MgIr2O6 (space group P42/mnm), (001) surface, ending in half a plane of MgO2 over IrO2
functional: r2SCAN meta-GGA
outer atoms move out from slab middle (Mg): -0.16 Å
outer atoms move out from slab middle (O): -0.04 Å

tetragonal F2HK, (100) face, F termination above KH
functional: r2SCAN meta-GGA
outer atoms move out from slab middle (F): -0.10 Å

As2Cs4MnS8 (space group P-1), (001) face, Cs termination above 2 S
functional: r2SCAN+rVV10
outer atoms move out from slab middle (Cs): -0.39 Å

cubic Cl3MnRb, (210) face, half a layer of RbCl termination above MnCl2
functional: r2SCAN+U
outer atoms move out from slab middle (Cl): 0.04 Å
outer atoms move out from slab middle (Rb): -0.30 Å

angelellite (As2Fe4O11), (10-2) face, O termination above O
functional: r2SCAN+U
outer atoms move out from slab middle (O): -0.34 Å

GeHoNaO4 (space group Pnma), (010) face, half a layer of Na termination above O
functional: r2SCAN meta-GGA
outer atoms move out from slab middle (Na): 0.11 Å

CaNi2Si (space group P6_3/mmc), (10-10) face, half a layer of Si termination above CaNi2
functional: r2SCAN meta-GGA
outer atoms move out from slab middle (Si): -0.26 Å

GdCu2Sn2 (space group P4/nmm), (100) surface, ending in GdCu2Sn2 over GdCu2Sn2
functional: r2SCAN meta-GGA
outer atoms move out from slab middle (Gd): -0.29 Å
outer atoms move out from slab middle (Cu): -0.11 Å
outer atoms move out from slab middle (Sn): 0.25 Å

Ba2LuO4 (space group I4/mmm), (101) face, half a layer of O termination above Ba
functional: r2SCAN meta-GGA
outer atoms move out from slab middle (O): -0.23 Å

Co3Ga2Ge (space group Cmmm), (130) face, half a layer of Ga2Ge termination above 3 Co
functional: r2SCAN meta-GGA
outer atoms move out from slab middle (Ga): -0.20 Å
outer atoms move out from slab middle (Ge): -0.24 Å

corundum-type Ti2O3 (space group R-3c), (01-12) surface, ending in O over Ti
functional: r2SCAN meta-GGA
outer atoms move out from slab middle (O): -0.03 Å

Sc3CuO (space group Cmcm), (130) surface, ending in Cu over Sc
functional: r2SCAN meta-GGA
outer atoms move out from slab middle (Cu): -0.24 Å

AlFe6Si (space group P4/mmm), (112) face, AlFe6Si termination above AlFe6Si
functional: r2SCAN meta-GGA
outer atoms move out from slab middle (Al): 0.24 Å
outer atoms move out from slab middle (Si): 0.12 Å

GdAgGe (space group P-62m), (10-10) surface, ending in half a plane of GdAgGe over Ag
functional: r2SCAN meta-GGA
outer atoms move out from slab middle (Ge): 0.07 Å
outer atoms move out from slab middle (Gd): -0.14 Å
outer atoms move out from slab middle (Ag): -0.32 Å

Sr2CuO3 (space group Immm), (001) surface, ending in O over Sr
functional: r2SCAN meta-GGA
outer atoms move out from slab middle (O): -0.01 Å

KPrS4Si (space group P2_1), (10-4) face, K (out of K2Pr2Si2) termination above S, half a layer of K2Pr2Si2, 2 S, S, S, S, 2 S, KPr2Si2 (out of K2Pr2Si2) and 2 S
functional: r2SCAN+rVV10
outer atoms move out from slab middle (K): -0.20 Å